{"compound": "Cr2Ru", "space_group": "P-3m1", "method": "r²SCAN+SOC", "remark": "doubtful", "DOS within ~0.2 eV of E_F [states/eV per atom]": 1.037, "largest on-site spin moment [μ_B]": 2.823, "maximum on-site orbital magnetic moment (absolute value) [μ_B]": 0.062}
{"compound": "Hf2Ag5", "space_group": "I4/mmm", "method": "r2SCAN", "DOS within ~0.2 eV of E_F [states/eV per atom]": 0.327}
{"compound": "Sr2Zn4Ga3Sn", "space_group": "P-4m2", "system": "-1.2% biaxial strain in the (110) plane", "method": "r2SCAN", "DOS within ~0.2 eV of E_F [states/eV per atom]": 0.343, "energy difference ΔE with respect to the unstrained lattice [meV/atom]": 2.094, "average of the two in-plane principal stresses (tension taken as positive) [GPa]": -1.323}
{"compound": "BaAgAlH6", "space_group": "F-43m", "method": "PBEsol", "DOS within ~0.2 eV of E_F [states/eV per atom]": 0.061}
{"compound": "PdTe2", "space_group": "P-3m1", "system": "+3% biaxial strain in the (10-10) plane, other dimensions held", "method": "HSE06", "DOS within ~0.2 eV of E_F [states/eV per atom]": 0.364, "average v_F [10⁵ m/s]": 6.271, "energy difference ΔE with respect to the unstrained lattice [meV/atom]": 16.43, "average of the two in-plane principal stresses (tension taken as positive) [GPa]": 3.230}
{"compound": "YbPd2Pt", "space_group": "P4/mmm", "system": "-1.6% biaxial strain in the (001) plane", "method": "HSE06", "remark": "doubtful: the average over energy may be far from the value at the Fermi level itself, and can even change the other way", "DOS within ~0.2 eV of E_F [states/eV per atom]": 1.094}
{"compound": "palladium monotelluride", "space_group": "F-43m", "method": "LDA", "DOS within ~0.2 eV of E_F [states/eV per atom]": 0.760, "average v_F [10⁵ m/s]": 7.781, "total-energy difference E − E_P63/mmc [meV/atom]": 263.9}
{"compound": "ZrFeRh4", "space_group": "F-43m", "method": "PBEsol", "DOS within ~0.2 eV of E_F [states/eV per atom]": 1.175, "electron spin polarization in an energy window around E_F [%]": -43.54, "largest on-site spin moment [μ_B]": 3.176}
{"compound": "Mo2TaNbAs6", "space_group": "Cm", "method": "r²SCAN+D3(BJ)+SOC", "DOS within ~0.2 eV of E_F [states/eV per atom]": 0.406}
{"compound": "Zr2TiWN4", "space_group": "C2/m", "system": "-1.5% biaxial strain in the (100) plane", "method": "rMS-RPBEl", "DOS within ~0.2 eV of E_F [states/eV per atom]": 0.301}
{"compound": "PtAu2AgIn2", "space_group": "R3m", "system": "at 3 GPa", "method": "WC", "DOS within ~0.2 eV of E_F [states/eV per atom]": 0.383}
{"compound": "CoNiCu2", "space_group": "P-6m2", "method": "PBEsol", "DOS within ~0.2 eV of E_F [states/eV per atom]": 0.948, "electron spin polarization in an energy window around E_F [%]": -49.51, "largest on-site spin moment [μ_B]": 1.632}
{"compound": "ordered Ta0.5Nb0.5Sn2", "space_group": "I422", "system": "+4.5% biaxial strain in the (110) plane", "method": "TM", "DOS within ~0.2 eV of E_F [states/eV per atom]": 0.635}
{"compound": "ordered In0.75Ga0.25Te0.75Se0.25", "space_group": "Cm", "system": "-1.5% uniaxial strain along [010]", "method": "PBEsol", "DOS within ~0.2 eV of E_F [states/eV per atom]": 0.422, "energy difference ΔE with respect to the unstrained lattice [meV/atom]": 0.853, "uniaxial stress (tension positive) [GPa]": -0.661}
{"compound": "CrPt4", "space_group": "I4/m", "system": "on the lattice of CrRh4", "method": "EV93", "DOS within ~0.2 eV of E_F [states/eV per atom]": 1.113}
{"compound": "TiNiSi2", "space_group": "Cmcm", "method": "HSE06", "DOS within ~0.2 eV of E_F [states/eV per atom]": 0.179}
{"compound": "MoTaS2Se2", "space_group": "P-6m2", "method": "SCAN", "DOS within ~0.2 eV of E_F [states/eV per atom]": 0.475}
{"compound": "MoFeIr2", "space_group": "P4/mmm", "system": "+2.4% uniaxial strain along [001]", "method": "r²SCAN+SOC", "DOS within ~0.2 eV of E_F [states/eV per atom]": 0.661, "average v_F [10⁵ m/s]": 4.116, "energy difference ΔE with respect to the unstrained lattice [meV/atom]": 10.10, "uniaxial stress (tension positive) [GPa]": 9.788}
{"compound": "CoNi3", "space_group": "P-6m2", "system": "+0.5% biaxial strain in the (0001) plane", "method": "PBEsol", "remark": "doubtful: the average over energy may be far from the value at the Fermi level itself, and can even change the other way", "DOS within ~0.2 eV of E_F [states/eV per atom]": 1.414}
{"compound": "Sr2Au3Ag4", "space_group": "Fmmm", "system": "+1.5% uniaxial strain along [001]", "method": "optB88-vdW", "DOS within ~0.2 eV of E_F [states/eV per atom]": 0.341}
{"compound": "diantimony tritelluride", "space_group": "R-3m", "system": "+0.75% biaxial strain in the (10-10) plane", "method": "rev-vdW-DF2", "DOS within ~0.2 eV of E_F [states/eV per atom]": 0.261, "energy difference ΔE with respect to the unstrained lattice [meV/atom]": 0.466, "average of the two in-plane principal stresses (tension taken as positive) [GPa]": 0.382}
{"compound": "ordered Zr0.5Ti1.5Si", "space_group": "Fmm2", "method": "LDA", "remark": "doubtful: the average over energy may be far from the value at the Fermi level itself, and can even change the other way", "DOS within ~0.2 eV of E_F [states/eV per atom]": 0.607}
{"compound": "MnPtP", "space_group": "P4/nmm", "method": "PBEsol", "DOS within ~0.2 eV of E_F [states/eV per atom]": 0.605, "electron spin polarization in an energy window around E_F [%]": -40.27, "largest on-site spin moment [μ_B]": 2.163, "spin-orbit-induced magnetic anisotropy energy (positive for an easy axis) [meV/atom]": -0.317, "K_u [MJ/m³]": -3.745, "orbital magnetic moment μ_L of the most magnetic species [μ_B]": 0.015}
{"compound": "WCu3", "space_group": "Fm-3m", "system": "-1.2% biaxial strain in the (001) plane", "method": "r²SCAN-L", "remark": "doubtful: the average over energy may be far from the value at the Fermi level itself, and can even change the other way", "DOS within ~0.2 eV of E_F [states/eV per atom]": 0.605}